Computed values

Formula	Symmetry	Method	Remark	Enthalpy of mixing ΔH_mix from the P63mc end members BeO and ZnO [meV/atom]
Zn2BeO3	Cmc21, No. 36	DFT (LDA)	doubtful: it includes the strain energy of another functional's geometry	15.69